Within RPBE//rev-vdW-DF2, the surface reaction CH₃CH₂O_ads → CH₃CHO_ads + H_ads on single-crystal Ru(0001) is found to have an activation barrier from the adsorbed reactant of 0.87 eV.
the reaction MoH(cyclo[CCHCHCHCH])(CO)3* → MoH(CO)3* + cyclo[CCHCHCHCH]* on Mo(110) was studied in optB88-vdW//rev-vdW-DF2 (remark: the same calculation in rev-vdW-DF2 missed its lab check; the barrier may be far too high, as the path may not begin at the reactant's lowest pose), where its activation barrier from the adsorbed reactant equals 0.70 eV.
the surface reaction CHCCCH₂CHC_ads → CHCCCHCHC_ads + H_ads on single-crystal Rh(211) was studied in rev-vdW-DF2 (remark: this method missed its lab check), where its activation barrier from the adsorbed reactant equals 0.98 eV.